Calculated properties

[DFT-PBEsol] Ni₅MnPtFe (space group #123): transverse elastic wave velocity in the polycrystal = 3.083 km s⁻¹, θD from elastic constants = 455.2 K
[DFT-PBEsol] Nb₂InScO₈ (space group #3): transverse elastic wave velocity in the polycrystal = 3.406 km s⁻¹, θD from elastic constants = 499.7 K
[DFT-HSE06] FeRh3Al2 (space group P4/mmm): transverse elastic wave velocity in the polycrystal = 3.343 km s⁻¹, θD from elastic constants = 470.0 K
[PET-OMAD-S (machine-learned potential)] Rh₆Os₃NbTa₂ (space group #12): transverse elastic wave velocity in the polycrystal = 3.185 km s⁻¹, θD from elastic constants = 433.9 K
[DFT-PBEsol] InAuTe₂ (space group #1): transverse elastic wave velocity in the polycrystal = 1.257 km s⁻¹, θD from elastic constants = 135.0 K
[EAM (force field)] Ni₅Co₂Fe (space group #10): transverse elastic wave velocity in the polycrystal = 2.862 km s⁻¹, θD from elastic constants = 428.3 K
[PET-OMAD-S (machine-learned potential)] Si6CSn2Ge3 (space group C2): transverse elastic wave velocity in the polycrystal = 3.285 km s⁻¹, θD from elastic constants = 397.9 K
[SG4] TaScO₄ (space group #65): transverse elastic wave velocity in the polycrystal = 3.736 km s⁻¹, θD from elastic constants = 544.8 K
[MACE-MPA-0 (machine-learned potential)] Ir₆RuFe (space group #65) (remark: not the ground state): transverse elastic wave velocity in the polycrystal = 3.342 km s⁻¹, θD from elastic constants = 457.0 K
[DFT-PBEsol] Cu2CrInO4 (space group C2/m) (remark: not the ground state): transverse elastic wave velocity in the polycrystal = 2.698 km s⁻¹, θD from elastic constants = 393.9 K
[DFT-HSE06] ZnAuCsTe₂ (space group #67): transverse elastic wave velocity in the polycrystal = 0.927 km s⁻¹, θD from elastic constants = 94.03 K
[SevenNet-0 (machine-learned potential)] ordered Ni₅Sn₀.₅Ge₀.₅ (space group #12): transverse elastic wave velocity in the polycrystal = 2.311 km s⁻¹, θD from elastic constants = 342.3 K
[SevenNet-l3i5 (machine-learned potential)] ordered Ag₂Si₀.₅Ge₀.₅SeS₂ (space group #8): transverse elastic wave velocity in the polycrystal = 1.590 km s⁻¹, θD from elastic constants = 185.6 K
[DFT-HSE06] Mo₂CuYO₈ (space group #2): transverse elastic wave velocity in the polycrystal = 2.991 km s⁻¹, θD from elastic constants = 423.9 K
[DFT-PBEsol] ordered ScZr₀.₅Ti₀.₅Cu₄ (space group #139): transverse elastic wave velocity in the polycrystal = 2.655 km s⁻¹, θD from elastic constants = 365.8 K
[MACE-MPA-0 (machine-learned potential)] AuSrBaO₂I (space group #12): transverse elastic wave velocity in the polycrystal = 1.440 km s⁻¹, θD from elastic constants = 159.7 K
[DFT-HSE06] YSO (space group Cmce): transverse elastic wave velocity in the polycrystal = 3.425 km s⁻¹, θD from elastic constants = 446.8 K
[rigid-ion Morse (force field)] Zn₃MnO₄ (space group #215): transverse elastic wave velocity in the polycrystal = 2.415 km s⁻¹, θD from elastic constants = 353.5 K
[DFT-PBEsol] Pd₅Mn (space group #123) (remark: not the ground state): transverse elastic wave velocity in the polycrystal = 2.285 km s⁻¹, θD from elastic constants = 314.4 K
[DFT-PBEsol] AuCuSr₂O₄ (space group #123): transverse elastic wave velocity in the polycrystal = 2.184 km s⁻¹, θD from elastic constants = 296.6 K
[DFT-PBEsol] Li2CaI4 (space group C2/m): transverse elastic wave velocity in the polycrystal = 1.185 km s⁻¹, θD from elastic constants = 120.5 K
[PET-OMat-S (machine-learned potential)] ordered Ta₄AlSi₀.₅Ge₀.₅ (space group #89): transverse elastic wave velocity in the polycrystal = 2.676 km s⁻¹, θD from elastic constants = 346.1 K
[HSE12] AlGaCdSSe₃ (space group #1): transverse elastic wave velocity in the polycrystal = 2.203 km s⁻¹, θD from elastic constants = 248.2 K
[DFT-PBEsol] CuV₃ (space group #65): transverse elastic wave velocity in the polycrystal = 2.835 km s⁻¹, θD from elastic constants = 409.2 K
[DFT-PBEsol] ordered In₀.₂Al₀.₈P₀.₂As₀.₈ (space group #160): transverse elastic wave velocity in the polycrystal = 3.073 km s⁻¹, θD from elastic constants = 356.3 K
[MACE-MPA-0+D3(BJ) (machine-learned potential)] AuAg₃Cs₆I₂ (space group #107): transverse elastic wave velocity in the polycrystal = 1.188 km s⁻¹, θD from elastic constants = 112.1 K
[DFT-PBEsol] Mg3HgZn2S2Se4 (space group P1): transverse elastic wave velocity in the polycrystal = 2.053 km s⁻¹, θD from elastic constants = 238.2 K
[DFT-PBEsol] ZrSrSi₂O₇ (space group #63): transverse elastic wave velocity in the polycrystal = 3.070 km s⁻¹, θD from elastic constants = 435.4 K
[DFT-PBEsol] AlInMgSe₂S₂ (space group #5): transverse elastic wave velocity in the polycrystal = 2.129 km s⁻¹, θD from elastic constants = 241.6 K
[PET-OMAD-S (machine-learned potential)] BiNb₆Sb (space group #200): transverse elastic wave velocity in the polycrystal = 2.718 km s⁻¹, θD from elastic constants = 342.8 K
[PET-OMAD-S (machine-learned potential)] ScTi7 (space group P-6m2): transverse elastic wave velocity in the polycrystal = 2.904 km s⁻¹, θD from elastic constants = 374.4 K
[PET-OMAD-S (machine-learned potential)] AuAg₂Mg₃Ca₆ (space group #65): transverse elastic wave velocity in the polycrystal = 2.103 km s⁻¹, θD from elastic constants = 233.6 K